Calculated properties

According to HSE06, a vacancy of In next to interstitial H in bixbyite In2O3 (space group Ia-3) (remark: the host may rearrange around v_In–H_i(+2); the host may rearrange around v_In(+1)) has a binding energy (positive if they attract) (v_In(+1) + H_i(+1) → v_In–H_i(+2)) of 1.03 eV.